Q: What does r2SCAN meta-GGA give for NaVI3 (space group P63/mmc) (remark: not the ground state)?
A: The softest optical mode frequency at q = 0 (negative if unstable) is -78.50 cm⁻¹.

Task: estimate the DFT (PBEsol) result for Mg2SeTe (space group I-42d) (at 1.5 GPa).
Answer: softest optical mode frequency at q = 0 (negative if unstable) 53.29 cm⁻¹, lattice thermal conductivity (κxx + κyy + κzz)/3 at room temperature 5.500 W/(m K), lattice thermal conductivity perpendicular to the c axis at room temperature 5.602 W/(m K), lattice thermal conductivity κL along c at room temperature 5.295 W/(m K) and average κL at room temperature (isotopically pure) 5.655 W/(m K)

Task: estimate the MACE-MPA-0 (machine-learned potential) result for BaSrTiS4 (space group P21/m).
Answer: softest optical mode frequency at q = 0 (negative if unstable) -45.28 cm⁻¹

Q: What does PET-OMAD-S (machine-learned potential) give for Rh2PdAl3 (space group P4/mmm)?
A: The softest optical mode frequency at q = 0 (negative if unstable) is 95.94 cm⁻¹.

Q: What does DFT (PBEsol) give for ε-TiO ((0001) biaxial strain, ε∥ = +4.5%, ε⊥ = 0)?
A: The softest optical mode frequency at q = 0 (negative if unstable) is 237.4 cm⁻¹.

Q: What does DFT (PBEsol) give for Nb5Mo (space group Cmmm) (uniaxial [010] strain of -2.4%)?
A: The softest optical mode frequency at q = 0 (negative if unstable) is 125.5 cm⁻¹.

Task: estimate the rev-vdW-DF2 result for RuGa2 (space group Fddd).
Answer: softest optical mode frequency at q = 0 (negative if unstable) 82.72 cm⁻¹

Task: estimate the r2SCAN meta-GGA result for A-type Y2O3 (space group P-3m1) (+2.4% biaxial strain in the (0001) plane, other dimensions held).
Answer: softest optical mode frequency at q = 0 (negative if unstable) 133.4 cm⁻¹, average high-frequency dielectric constant 4.106, orientationally averaged refractive index in the long-wavelength limit 2.026 and birefringence (ne − no) -0.037
In the lab, unstrained Y2O3 (Ia-3) shows an electronic permittivity of 3.7 (from n squared) and a refractive index of 1.92 (at 589 nm).

Task: estimate the DFT (PBEsol) result for Mg3Hf2TiIr3Al3 (space group Imm2) ((001)-plane biaxial strain: +1.5%).
Answer: softest optical mode frequency at q = 0 (negative if unstable) 74.17 cm⁻¹

Q: What does DFT (PBEsol) give for Bi4Se3O4 (space group Amm2)?
A: The softest optical mode frequency at q = 0 (negative if unstable) is 37.33 cm⁻¹.

Q: What does DFT (PBEsol) give for In2Al2PSb3 (space group R3m) ((0001) biaxial strain, ε∥ = -3%, ε⊥ = 0)?
A: The softest optical mode frequency at q = 0 (negative if unstable) is 22.24 cm⁻¹.

Q: What does DFT (PBEsol) give for AlGa3N3As (space group Cm) (fixed AlGa3N3P cell)?
A: The softest optical mode frequency at q = 0 (negative if unstable) is 67.92 cm⁻¹.

Task: estimate the PET-MAD-S 1.6+D3(BJ) (machine-learned potential) result for TiSn3S3Se5 (space group P3m1) (uniaxial [1-100] strain of +0.8%).
Answer: softest optical mode frequency at q = 0 (negative if unstable) 15.94 cm⁻¹

Task: estimate the DFT (PBEsol) result for NaNCO (space group R-3) (on the lattice of AgNCO).
Answer: softest optical mode frequency at q = 0 (negative if unstable) 55.11 cm⁻¹, average high-frequency dielectric constant 2.162, orientationally averaged refractive index in the long-wavelength limit 1.470 and birefringence (ne − no) 0.286

Task: estimate the r2SCAN meta-GGA result for Cr6O (space group P-31m).
Answer: softest optical mode frequency at q = 0 (negative if unstable) 68.30 cm⁻¹

Q: What does DFT (PBEsol) give for AgAlSnS4 (space group I-4) (on the lattice of AgAlSnSe4)?
A: The softest optical mode frequency at q = 0 (negative if unstable) is 57.22 cm⁻¹, the average high-frequency dielectric constant is 6.443 and the orientationally averaged refractive index in the long-wavelength limit is 2.538.